Calculated properties

## (2×1) Si(100) with H on every dimer atom, one each, etch step (*Si)2SiF2 + HF(g) → (*Si)SiF3 + *SiH (HF breaking the Si-Si back bond; once the site has reacted with 1 HF), 1.18 nm² cell
ωB97M-V//r2SCAN+rVV10 results
remark: r2SCAN+rVV10 missed its lab check on barriers
reaction barrier with respect to the adsorbed reactant: 1.73 eV
transition-state energy relative to the separated reactants: 1.45 eV
backward reaction barrier: 2.78 eV

## Si0.5Ge0.5(100)-(2×1), with one F on each dimer atom, etch step (*Si)GeF3 + HF(g) → *SiH + GeF4(g) (HF breaking the last Ge-Si back bond; once the site has reacted with 2 F2), at a site where one Ge atom starts bonded to F at 1.70, F at 1.74, F at 1.75, Si at 2.38 Å, 1.22 nm² cell
RPBE//r2SCAN+rVV10 results
remark: r2SCAN+rVV10 missed its lab check on barriers; one random arrangement of the alloy
reaction barrier with respect to the adsorbed reactant: 1.93 eV
transition-state energy relative to the separated reactants: 2.03 eV
transition-state energy relative to the adsorbed products: 2.54 eV
max_(i<j) (Ej − Ei) along the reaction path, including desorption: 2.03 eV